| Crystal | Functional | Remark | Transition-state Rh–Cl bond length for the bond being broken [Å] | Cl-Si bond length in the transition state (forming bond) [Å] | Absolute value of the transition-state imaginary frequency, frozen slab [cm^-1] | net QTAIM charge on the adsorbate in the transition state [e] | E_ZPE(TS) − E_ZPE(IS) [eV] |
|---|---|---|---|---|---|---|---|
| elementary step RhCl(PF3)2* + Si* → Rh(PF3)2* + SiCl* on Rh(211) | rev-vdW-DF2 | a lower path, on which other bonds change too, may exist; the barrier may be far too high, as the path may not begin at the reactant's lowest pose | 2.96 | 2.50 | 99 | 0.23 | -0.02 |